compound & symmetry & system & functional & remark & density of states within about 0.2 eV of the Fermi level [states/eV per atom] \\
\hline
Zn5Ir2La5 (100) surface & C2/m & 17.2 Å thick film & BLYP & - & 0.880 \\
AgRh2Zr2 (100) surface & P4/mbm & 7.5 Å thick film & r2SCAN+SOC & doubtful & 0.845 \\